Within PBEsol, the (010) surface of ZnCd5O6 (space group #12) (9.8 Å slab) is found to have an E_surf of 1.23 J/m². A (001) film of NiTi3 (thickness ≈ 8 Å, Fe substituted for the outermost Ni) was studied in r2SCAN, where its work function φ equals 4.16 eV. Within HSEsol, Rh3Ru2OsBa3P6 (space group #22) is found to have a mean atomic volume of 19.2 Å³/atom. Gallium on the germanium site (GaGe) (5-fold site) in ZrNi2Ge2 (space group #129) (1/16 substitution) was studied in r2SCAN, where its unit-cell parameter a equals 3.841 Å, its unit-cell parameter c equals 9.900 Å, its mean dopant–neighbour distance over the 5 closest atoms equals 2.345 Å and its change in average atomic volume equals 0.113 %.